DFT results

## Rh(111) (clean surface), ordered monolayer of the alcohol C8H18O (R-OH → RO* + ½ H2, R = octyl), 4.02 × 10¹⁴ molecules/cm², 1 per cell
optB88-vdW on rev-vdW-DF2 geometries results
remark: not checked against measurements
ΔE_rxn per molecule (vs uncoated surface + gas, negative if favourable): -1.25 eV

## GB diffusion of Mg in bcc Mo (along the Σ5(310)[001] STGB)
r2SCAN meta-GGA results
remark: this method missed its lab check; may depend on the cell's width
activation energy for diffusion along [001] (including any defect formation energy): 2.99 eV
activation energy for diffusion along [1-30] (including any defect formation energy): 2.99 eV
change in diffusion activation energy from bulk to boundary (direction of lowest activation energy): -1.33 eV
activation energy in the easiest direction minus the bulk value, plus the segregation energy: -1.56 eV

## α-cristobalite SiO2(101) with 4.9 single silanols per nm², band of the bend of OH bonded to Si (the higher in wavenumber of 2 such; one mode per cell) at the reacting site after the step O-HfBr3* + NH3 → O-HfBr2(NH2)* + HBr (earlier: HfBr4 binds at O-H and loses Br as HBr), 1.6 nm² cell
HSE06-D3(BJ) results
remark: not checked against measurements; the product may have lower forms
absolute IR intensity A per cell (E-field perpendicular to the surface): 21 km/mol

## Si–H-terminated 4H-SiC(0001) (one H on each outermost Si), recoil ejection of SiH from the surface, recoil: 13.21 eV to whole SiH, direction: outward normal, Si-C bonds to surface: 3, depth of group's Si below highest atom: 1.49 Å, cell: 0.98 nm², temperature: 0 K, one trajectory
r2SCAN molecular dynamics results
potential energy change ΔV at 5.9 fs along the trajectory: 2.01 eV
potential energy change ΔV at 12.59 fs along the trajectory: 5.74 eV
potential energy change ΔV at 21.03 fs along the trajectory: 9.34 eV
potential energy change ΔV at 34.53 fs along the trajectory: 11.04 eV
potential energy change ΔV at 54.03 fs along the trajectory: 10.90 eV
potential energy change ΔV at 76.53 fs along the trajectory: 11.05 eV